Computed values

formula & system & functional & remark & result \\
\hline
ferroelectric t-PbTiO$_{3}$(001) (P4mm) between (001)-oriented platinum plates with no voltage across them & 17 cation planes thick, ending in TiO2, fcc Pt strained to fit the film, abrupt single-domain model, with Zr in place of all the outermost cations at its top interface, polarized toward the top interface, at the interface that the polarization points away from & r²SCAN+rVV10 & not checked against measurements & interlayer spacing between the last cation layer of the film and the first electrode layer 2.39 Å; rumpling of the electrode's first atomic plane 0.00 Å; total Bader charge in the interface-side half of the electrode slab 1.85 e/nm²; mean Bader charge on the outermost oxygen atoms of the film -1.08 e; maximum height of the film's O atoms above its outermost cation plane 0.33 Å \\
short-circuited metal-ferroelectric-metal capacitor of P4mm PbTiO$_{3}$(001) with SrO-terminated SrRuO$_{3}$(001) as the metal & 21 cation planes thick, ending in TiO2, cubic perovskite SrRuO3 strained to fit the film, abrupt single-domain model, at the interface that the polarization points away from & r²SCAN+rVV10 & not checked against measurements & interlayer spacing between the last cation layer of the film and the first electrode layer 2.04 Å; rumpling of the electrode's first atomic plane 0.21 Å; total Bader charge in the interface-side half of the electrode slab 2.26 e/nm²; mean Bader charge on the outermost oxygen atoms of the film -1.29 e; maximum height of the film's O atoms above its outermost cation plane 0.21 Å \\
wurtzite Ga$_{0.67}$Sc$_{0.33}$N(0001) film sandwiched between Ti-terminated TiN(111) electrodes under short-circuit conditions & 8 cation planes thick, ordered alloy with zigzag chains of the rarer cation, rock-salt TiN strained to fit the film, single domain, at the interface that the polarization points away from & r²SCAN+rVV10 & not checked against measurements; an interface reacted & interlayer spacing between the last cation layer of the film and the first electrode layer 2.47 Å; rumpling of the electrode's first atomic plane 0.08 Å; total Bader charge in the interface-side half of the electrode slab 11.09 e/nm²; mean Bader charge on the outermost nitrogen atoms of the film -1.70 e; maximum height of the film's N atoms above its outermost cation plane 1.28 Å \\
Mo/o-Hf$_{0.5}$Zr$_{0.5}$O$_{2}$/Mo stack in short circuit ((001)-oriented Pca2_1 film, (110)-oriented metal) & 8 cation planes thick, ordered alloy, bcc Mo strained to fit the film, abrupt single-domain model, polarization counted from cubic fluorite, with Al in place of all the outermost cations and 1/2 O removed for each outermost cation at its top interface, polarized away from the top interface, at the interface that the polarization points away from & r²SCAN+rVV10 & not checked against measurements; the film reconstructed here & interlayer spacing between the last cation layer of the film and the first electrode layer 2.82 Å; rumpling of the electrode's first atomic plane 0.16 Å; total Bader charge in the interface-side half of the electrode slab 2.24 e/nm²; mean Bader charge on the outermost oxygen atoms of the film -1.30 e; maximum height of the film's O atoms above its outermost cation plane 1.57 Å \\
ferroelectric orthorhombic (Pca2_1) HfO$_{2}$ (001) film sandwiched between short-circuited SrO-terminated SrVO$_{3}$(001) electrodes & 8 cation planes thick, cubic perovskite SrVO3 strained to fit the film, abrupt single-domain model, polarization counted from cubic fluorite, at the interface that the polarization points away from & r²SCAN+rVV10 & not checked against measurements; the electrode is strained by up to 7.2% & interlayer spacing between the last cation layer of the film and the first electrode layer 3.20 Å; rumpling of the electrode's first atomic plane 0.32 Å; total Bader charge in the interface-side half of the electrode slab 2.49 e/nm²; mean Bader charge on the outermost oxygen atoms of the film -1.33 e; maximum height of the film's O atoms above its outermost cation plane 1.23 Å \\
a shorted capacitor of polar (Pca21) Hf0.5Zr0.5O2 (001) between NbN(110) electrodes & 8 cation planes thick, ordered alloy, rock-salt NbN strained to fit the film, abrupt single-domain model, polarization counted from cubic fluorite, at the interface that the polarization points away from & r²SCAN+rVV10 & not checked against measurements; the film reconstructed here & interlayer spacing between the last cation layer of the film and the first electrode layer 2.47 Å; rumpling of the electrode's first atomic plane 0.55 Å; total Bader charge in the interface-side half of the electrode slab 1.73 e/nm²; mean Bader charge on the outermost oxygen atoms of the film -1.33 e; maximum height of the film's O atoms above its outermost cation plane 1.27 Å \\
short-circuited metal-ferroelectric-metal capacitor of P4mm KNbO$_{3}$(001) with VO$_{2}$-terminated SrVO$_{3}$(001) as the metal & 17 cation planes thick, ending in KO, cubic perovskite SrVO3 strained to fit the film, abrupt single-domain model, at the interface that the polarization points toward & r²SCAN+rVV10 & not checked against measurements & interlayer spacing between the last cation layer of the film and the first electrode layer 1.90 Å; rumpling of the electrode's first atomic plane 0.04 Å; total Bader charge in the interface-side half of the electrode slab 0.32 e/nm²; mean Bader charge on the outermost oxygen atoms of the film -1.16 e; maximum height of the film's O atoms above its outermost cation plane -0.07 Å \\
short-circuited metal-ferroelectric-metal capacitor of P4mm BaTiO$_{3}$(001) with RuO$_{2}$-terminated SrRuO$_{3}$(001) as the metal & 17 cation planes thick, ending in BaO, at -3% biaxial strain, cubic perovskite SrRuO3 strained to fit the film, abrupt single-domain model, at the interface that the polarization points away from & r²SCAN+rVV10 & not checked against measurements & interlayer spacing between the last cation layer of the film and the first electrode layer 2.19 Å; rumpling of the electrode's first atomic plane 0.11 Å; total Bader charge in the interface-side half of the electrode slab -0.74 e/nm²; mean Bader charge on the outermost oxygen atoms of the film -1.17 e; maximum height of the film's O atoms above its outermost cation plane 0.15 Å \\